Computed values

[r2SCAN] Al in Fm-3m, in shear on (111) along [1-10], other stresses relaxed (remark: past the first instability in r2SCAN): relative volume change at 17.5% shear strain = 1.8 %, relative volume change at 18.6% shear strain = 1.9 %, relative volume change at 21% shear strain = 2.3 %, relative volume change at 24.5% shear strain = 2.6 %
[ωB97M-V//ωB97X-D3(BJ)] gas-phase dissociative ionization e⁻ + ZnMe2 → ZnMe + CH3⁺ + 2 e⁻ (remark: not checked against measurements): thermochemical threshold Eth(0 K) = 12.92 eV
[optB88-vdW//rev-vdW-DF2] decomposition of surface-bound CO to atomic C and O on the silicon-terminated (110) facet of Mo5Si3 (remark: not checked against measurements): ΔEr (each adsorbed species calculated separately) = -0.19 eV
[r²SCAN+rVV10] Y+Ta co-substituted HfO2 with the tetragonal P42/nmc structure (cation-site fractions: 6.25% Y, 6.25% Ta), σ = 0, single SQS configuration, Hf28Y2Ta2O64 (remark: not checked against measurements; the tetragonal cell is distorted, and is tetragonal only on average): B_VRH = 198 GPa, shear modulus G (VRH) = 62 GPa